Li substituting for Ga in beta-Ga$_2$O$_3$ (charge -1, spin 1/2, on the Ga site with 4 O at a mean 1.84 Å, about Cs symmetry, nucleus: Ga with 6 O at 1.93 to 2.12 Å, 4.7 Å from the atom with the most spin, mean of 2 alike) was studied in PBEsol on HSE06 geometries (remark: the isotropic part lacks core polarization), where its isotropic hyperfine parameter a(⁶⁹Ga) equals -4.11 MHz and its ⁶⁹Ga anisotropic hyperfine parameter b (A∥ = a + 2b) equals 0.40 MHz.
solid Fe(C12H12) (C12H12 has SMILES c1c[cH-]c(CCc2ccc[cH-]2)c1) (molecular solid, Pbca (No. 61), 8 formula units per unit cell) was studied in r2SCAN-D4//rev-vdW-DF2 (remark: the same calculation in rev-vdW-DF2 missed its lab check on differences between like compounds), where its vibrationless sublimation energy Δ$_{sub}$E at 0 K equals 85.1 kJ/mol, its latent heat of sublimation at 298 K, estimated by subtracting 2RT from the static energy equals 80.2 kJ/mol and its D4 dispersion contribution to the static sublimation energy equals 52.4 kJ/mol.
Within PBE0-D3(BJ) on r2SCAN+rVV10 geometries, the reaction Si-H + HBr → Si-Br + H2 of one molecule with one Si-H bond in a-Si:H (10% H, H$_{12}$Si$_{108}$ cell) (d(Si–H) = 1.49 Å, site selected for a low-lying TS, Si attacked (Si–H 1.49 Å, Si–Si 2.32, 2.32, 2.35 Å), H leaving (bonded to 1 Si)) (remark: not checked against measurements; a learned potential made the glass; some cells of the glass have a lower form) is found to have a pre-reaction complex (PRC) formation energy from the free gas molecule and the empty glass host of -0.27 eV.
Within r2SCAN, Ba substituting for Al in alpha-AlF$_3$ in #167 (remark: this charge state isn't settled) is found to have a shortest Ba–F bond length, q = 0 of 2.36 Å, a Ba displacement from the ideal lattice site, charge state 0 of 0.77 Å, a shortest Ba–F bond length, q = -1 of 2.36 Å and a Ba displacement from the ideal lattice site, charge state -1 of 0.49 Å.
The band of the in-plane vibration of H bonded to three Ru (the lower in wavenumber of 2 such; one mode per cell) at the reacting site after the step SiHMe3 → SiMe3* + H* on bare ruthenium (0001) substrate (computational cell 1.0 nm² in area) was studied in PBEsol (remark: such values missed their lab check in r2SCAN+rVV10; the product may have lower forms), where its harmonic frequency equals 808 cm⁻¹.
An O atom (bonded to 2 In and 1 Ga; 3.78 Å from the defect) at interstitial H (charge -1; as a hydroxyl; nearest metals In at 2.6 Å, In at 2.6 Å, Ga at 2.8 Å, Ga at 2.9 Å and In at 2.9 Å) in amorphous indium-gallium oxide (2:1 In:Ga) was studied in r2SCAN (remark: such values missed their lab check; a learned potential made the glass; it may ionize in a larger cell; metals trap two of the electrons, and in HSE06 such forms are almost never as stable as charge +1; includes a lasting rearrangement of the glass), where its oxygen-17 quadrupolar coupling C_Q equals 5.12 MHz and its electric-field-gradient (EFG) asymmetry η equals 0.45.
Within HSE06-D3(BJ)//r2SCAN+rVV10, the etch step (*Ge)2(*GeH)Ge(OH) + HF(g) + H2O(g) → (*Ge)2GeF(OH) + *GeH2 + H2O(g) (HF breaking the Ge-Ge dimer bond, with H2O as the proton's relay) on Ge(100)-(2×1), with one OH and one H on each dimer, and every OH on the same side of the row (at the Ge that starts bonded to O at 1.80, Ge at 2.44, Ge at 2.45 and Ge at 2.51 Å, whose 2.51 Å bond breaks, 1.28 nm² cell) (remark: r2SCAN+rVV10 missed its lab check on barriers; a higher saddle may lie on the way) is found to have an activation energy from the adsorbed state of 2.19 eV, a barrier height relative to the separated reactants of 0.72 eV and a reverse activation barrier with respect to the adsorbed final state of 1.68 eV.
Within PBEsol on HSE06 geometries, the vacancy-N pair (V$_{Al}$–N$_{O}$) in theta-Al$_2$O$_3$ (charge -2, spin 1, on the Al site with 4 O at a mean 1.77 Å and the O site with 3 Al at a mean 1.83 Å, about Cs symmetry) is found to have a net spin magnetization summed over all Al sites of 0.03 electrons, a net spin magnetization summed over all N sites of 1.66 electrons and a net spin magnetization summed over all O sites of 0.31 electrons.
Cleavage along the (100) plane of AlN in #216 (interlayer spacing 1.09 Å at the cut, N termination on one face and Al on the other) was studied in r2SCAN (remark: not checked against measurements; may depend on the slab's thickness), where its ideal work of separation to form two surfaces relaxed with (1×1) periodicity equals 11.37 J/m^2, its unrelaxed work of separation (both surfaces combined) equals 11.72 J/m^2 and its unrelaxed work of separation per bond broken equals 3.49 eV.
the gas-phase insertion Pt(CH3)2(cod) + SiHCl → Pt(SiHClCH3)(CH3)(cod) (cod: 1,5-cyclooctadiene) was studied in ωB97X-D3(BJ), where its ΔS$_{rxn}$ at 298 K and 1 bar equals -169.8 J/(mol K) and its ZPE correction to ΔH$_{rxn}$ equals 10.5 kJ/mol.
The reaction Sn-O + HF → Sn-F + H-O of one molecule with one Sn-O bond in amorphous phase of ZnSnO$_3$ (for cleavage of one typical Sn–O bond of length 2.04 Å, Sn center bound to 6 O, departing O bound to 2 Sn and 1 Zn, angles at O of 127° and 128° to the bond) was studied in PBE0-D3(BJ) on r2SCAN+rVV10 geometries (remark: a learned potential made the glass), where its calculated E$_g$(Γ) before the molecule arrives equals 3.13 eV.
Si$_3$H$_8$(ads) → SiH$_3$SiH$_2$(ads) + SiH$_3$(ads) on Si-terminated WSi$_2$(112) (tetragonal phase) precovered with 18.5×10¹⁴ W atoms/cm² (slab area 1.24 × 10⁻¹⁴ cm² per cell) was studied in rev-vdW-DF2 (remark: this method missed its lab check on clean surfaces' barriers; the layer is metastable; no saddle, as the path falls straight to the products; a reactant or product has no intact minimum; further bonds break past the saddle), where its highest energy on the proposed pathway, relative to the vapour-phase reactant equals -6.79 eV.